Calculated properties

r2SCAN meta-GGA run on Sc₂Rh₄InGa (space group P4/mmm) finished: real permittivity ε′ at 633 nm = -2.7, imaginary relative permittivity (2nk) at 633 nm = 17
r2SCAN meta-GGA run on Ca₂RhGe (space group Amm2) finished: real permittivity ε′ at 633 nm = -6.9, imaginary relative permittivity (2nk) at 633 nm = 18
r2SCAN meta-GGA run on TiNiRhCu (space group Pmmm) finished: real permittivity ε′ at 633 nm = 12, imaginary relative permittivity (2nk) at 633 nm = 57
r2SCAN meta-GGA run on Ca₃Ni₂In₅ (space group P4/mbm) finished: real permittivity ε′ at 633 nm = -6.5, imaginary relative permittivity (2nk) at 633 nm = 19
r2SCAN meta-GGA run on Y₂AuS (space group Cmcm) finished: real permittivity ε′ at 633 nm = -5.0, imaginary relative permittivity (2nk) at 633 nm = 12
r2SCAN meta-GGA run on SrPt2AlSn (space group P4/nmm) finished: real permittivity ε′ at 633 nm = -8.3, imaginary relative permittivity (2nk) at 633 nm = 8.7
r2SCAN meta-GGA run on La₂Au₃InGa₄ (space group P-4m2) finished: real permittivity ε′ at 633 nm = 0.32, imaginary relative permittivity (2nk) at 633 nm = 21
r2SCAN meta-GGA run on SrZn2In5 (space group Immm) finished: real permittivity ε′ at 633 nm = -25, imaginary relative permittivity (2nk) at 633 nm = 30
r2SCAN meta-GGA run on Au₆GaSn₂ (space group C2/m) finished: real permittivity ε′ at 633 nm = -15, imaginary relative permittivity (2nk) at 633 nm = 21
r2SCAN meta-GGA run on Ti₃WIr₂ (space group P4/mmm) finished: real permittivity ε′ at 633 nm = -3.4, imaginary relative permittivity (2nk) at 633 nm = 28
r2SCAN meta-GGA run on Y₆Ag₅Ge (space group Cmmm) finished: real permittivity ε′ at 633 nm = -1.9, imaginary relative permittivity (2nk) at 633 nm = 11
r2SCAN meta-GGA run on MgCoGe2 (space group Cmcm) finished: real permittivity ε′ at 633 nm = 6.6, imaginary relative permittivity (2nk) at 633 nm = 25
r2SCAN meta-GGA run on CaPt₃Al₅ (space group Cmcm) finished: real permittivity ε′ at 633 nm = -12, imaginary relative permittivity (2nk) at 633 nm = 13
r2SCAN meta-GGA run on TaCrMnGa (space group F-43m) finished: real permittivity ε′ at 633 nm = 22, imaginary relative permittivity (2nk) at 633 nm = 22
r2SCAN meta-GGA run on MgZn2-type CaAl₂ finished: real permittivity ε′ at 633 nm = -3.2, imaginary relative permittivity (2nk) at 633 nm = 16
r2SCAN meta-GGA run on TiFeNiGa (space group F-43m) finished: real permittivity ε′ at 633 nm = 7.6, imaginary relative permittivity (2nk) at 633 nm = 20
r2SCAN meta-GGA run on PdPtGe₂ (space group Pmc2₁) finished: real permittivity ε′ at 633 nm = 5.1, imaginary relative permittivity (2nk) at 633 nm = 22
r2SCAN meta-GGA run on Ti7NbN8 (space group Fm-3m) finished: real permittivity ε′ at 633 nm = -12, imaginary relative permittivity (2nk) at 633 nm = 2.5
r2SCAN meta-GGA run on Sc₃Mg₂Cu₂ (space group Cmmm) finished: real permittivity ε′ at 633 nm = -6.2, imaginary relative permittivity (2nk) at 633 nm = 14
r²SCAN+rVV10 run on Ba2SnBi4 (space group I4/mmm) finished: real permittivity ε′ at 633 nm = -13, imaginary relative permittivity (2nk) at 633 nm = 11
r²SCAN+rVV10 run on PdTeI (space group P4₂/mmc) finished: real permittivity ε′ at 633 nm = 5.6, imaginary relative permittivity (2nk) at 633 nm = 15
r2SCAN meta-GGA run on Y₂ZrZn (space group P4/mmm) finished: real permittivity ε′ at 633 nm = -1.5, imaginary relative permittivity (2nk) at 633 nm = 15
r2SCAN meta-GGA run on La₈RhAl₂ (space group Immm) finished: real permittivity ε′ at 633 nm = -9.0, imaginary relative permittivity (2nk) at 633 nm = 24
r2SCAN meta-GGA run on Sc₂TiMnSi₂ (space group P-4m2) finished: real permittivity ε′ at 633 nm = 3.3, imaginary relative permittivity (2nk) at 633 nm = 18
r2SCAN meta-GGA run on Sc₄GaN₂S (space group P-6m2) finished: real permittivity ε′ at 633 nm = 4.6, imaginary relative permittivity (2nk) at 633 nm = 9.2
r2SCAN meta-GGA run on 4H-Ag (space group P63/mmc) finished: real permittivity ε′ at 633 nm = -18, imaginary relative permittivity (2nk) at 633 nm = 2.3
r2SCAN meta-GGA run on LaRh6Sb4 (space group P-6m2) finished: real permittivity ε′ at 633 nm = 6.8, imaginary relative permittivity (2nk) at 633 nm = 22
r2SCAN meta-GGA run on ordered W₀.₂₅Mo₀.₇₅ (space group Pm-3n) finished: real permittivity ε′ at 633 nm = -10, imaginary relative permittivity (2nk) at 633 nm = 37
r²SCAN+rVV10 run on Y₆AsTe₅ (space group C2/m) finished: real permittivity ε′ at 633 nm = -0.03, imaginary relative permittivity (2nk) at 633 nm = 3.6
r2SCAN meta-GGA run on MnRuIrSn (space group F-43m) finished: real permittivity ε′ at 633 nm = 6.5, imaginary relative permittivity (2nk) at 633 nm = 17
r2SCAN meta-GGA run on Tb₃Ni₁₃B₂ (space group P6/mmm) finished: real permittivity ε′ at 633 nm = -5.6, imaginary relative permittivity (2nk) at 633 nm = 25
r2SCAN meta-GGA run on DyMoC₂ (space group Pnma) finished: real permittivity ε′ at 633 nm = 3.9, imaginary relative permittivity (2nk) at 633 nm = 19